HSE06 gives an O vacancy near the interface of orthorhombic HfO2(100) on amorphous Al2O3 (5.9 Å into the orthorhombic HfO2 from interface 1, at a site bonded to 3 Hf) (remark: one site in one model; a metastable level; this method missed its lab check) an ε(+1/0) − E_VBM (orthorhombic HfO₂) of 4.15 eV, a (+1/0) charge transition level relative to the o-HfO₂ CBM, measured downward of 1.88 eV, a thermodynamic transition level ε(+1/0) relative to the valence band maximum of amorphous Al₂O₃ of 3.88 eV, a separation between the amorphous Al₂O₃ conduction-band edge and the +1/0 trap level, EC − Et of 1.56 eV, an ε(0/-1) − E_VBM (orthorhombic HfO₂) of 5.31 eV and a (0/-1) charge transition level relative to the o-HfO₂ CBM, measured downward of 0.72 eV. TASK predicts that an O vacancy with 2 N in place of 2 O beside it near the interface of orthorhombic HfO2(100) on amorphous SiO2 (0.7 Å from interface 1, on the orthorhombic HfO₂ side) (remark: one site in one model; a metastable level in HSE06; involves a charge at which two N have bonded as N2 or its anion; includes a wider rearrangement of the stack; its depth differs with its charge; the same calculation in HSE06 missed its lab check) has an ε(+6/+5) − E_VBM (orthorhombic HfO₂) of 1.84 eV.